SiO2 on relaxed Si0.5Ge0.5(001), model's only Si atom bonded to two Ge, one O and one Si in the Si0.5Ge0.5 in a stack / PBEsol on HSE06 geometries (remark: atoms' shifts narrowly missed their lab check; one small model of the interface; the alloy is an ordered stand-in; the frozen core made Si's shifts 12% too large in test molecules) / initial-state Si 2p binding-energy shift (relative to the mean line inside the Si0.5Ge0.5) 0.54 eV